Simulation summary

Q: What does LDA give for CoIrGe2 (Pmn2_1, orthorhombic) (remark: doubtful: it includes the strain energy of another functional's geometry)?
A: The mixing energy relative to CoGe and IrGe in the Pnma structure is 21.06 meV/atom.